DFT results

When Ba6NaCd2In3 (Immm) (-1% biaxial strain in the (010) plane) is calculated with hybrid DFT (HSE06), the calculated band gap E$_g$ is 0.0 eV.
We ran GW (G₀W₀@r2SCAN) on AsF4 (P1) and found that its calculated band gap E$_g$ is 8.5 eV.
We ran rVV10 on Ti$_3$S$_2$Se$_4$ (P3m1) and found that its formation energy is -1.2 eV per atom.
We ran DFT (LDA) on GaAl3AsP2Sb (Cm) and found that its formation energy is -0.4 eV per atom.
We ran DFT (LDA) on the Mg-Ti-Rh compound Mg$_3$TiRh$_4$ (R$\bar{3}$m) and found that its formation energy is -0.6 eV per atom.
When PbMgCd$_2$Zn$_2$Se$_6$ (Cm) is calculated with DFT (r2SCAN), the electron band mass is 0.32 m_0.
When the yttrium scandium indium nitride YSc$_2$InN$_4$ (I4/mmm) is calculated with DFT (PBEsol), the formation energy is -1.4 eV per atom.
We ran hybrid DFT (HSE06) on B5P3AsSb (R3m) and found that its calculated smallest valence-to-conduction band gap at the same k-point is 2.405 eV.